Simulation summary

tetragonal KBa3Nb4O12 (space group P4/mmm, #123), C_{O} defect (site 3 of 3), 1/24 substitution | r2SCAN (remark: doubtful) | energy of substitution 6.00 eV
tetragonal HfTa2Mn3 (space group P4/mmm, #123) | r2SCAN | calculated bandgap 0.00 eV
hexagonal Zr2TiN (space group P63/mmc, #194), (11-20) slab, 4.8 Å thick layer | r2SCAN+D3(BJ)-ATM+SOC (remark: doubtful: it includes the strain energy of another functional's geometry) | surface formation energy 2.22 J m-2
tetragonal Ru2Pt2NiAl5 (space group P4/mmm, #123), neutral Al_{Pt} defect, pure-element reservoirs, 40-atom supercell | MACE-MPA-0 (machine-learned potential) | formation energy 1.93 eV
tetragonal Fr2WOCl5 (space group I4mm, #107), (100) slab, 14.3 Å thick layer | HSE06 | electron work function 4.64 eV
tetragonal Ga2Sn2Bi (space group P4/mbm, #127) | r2SCAN | density of electronic states g(E) within roughly 0.2 eV on either side of the Fermi level 0.442 states/eV per atom
LaMnIn5 (space group P4/mmm) | PBEsol+DMFT | max. long-lived d moment (PM state) 2.973 μB | largest instantaneous d-shell moment m_inst 3.237 μB
hexagonal HfCu2Al (space group P63/mmc, #194), Si_{Al} defect, 1/8 substitution | r2SCAN | density of electronic states g(E) within roughly 0.4 eV on either side of the Fermi level 0.324 states/eV per atom
tetragonal MnFe4Ni5 (space group P4/m, #83), (110) slab, 7.8 Å thick layer | r2SCAN | magnetic moment per atom 1.96 μ_B/atom
triclinic Cu4NiSi2S7 (space group P1, #1), Ag_{Cu} defect (site 2 of 2), 1/8 substitution | HSE06 | M_tot per cell 4 μB | maximum site-projected spin moment 1.460 μB
Sr2CrTaO6 (space group I4/m) | r2SCAN+rVV10 (remark: not the ground state) | maximum site-projected spin moment 2.501 μB
Ba2Se3 (space group I41md), (110) surface, 10.7 Å film | HSE06 | surface formation energy 0.33 J m-2